According to r2SCAN+rVV10, one Ru atom on free-standing monolayer h-BN with a Stone-Wales defect (where it lands from above) (remark: the atom heals the defect) has a Bader charge of Ru of 0.23 e, a Hirshfeld moment of Ru of 1.85 μB, a net spin moment of 2 μB, a shortest Ru-B distance of 2.29 Å and a shortest Ru-N distance of 2.36 Å.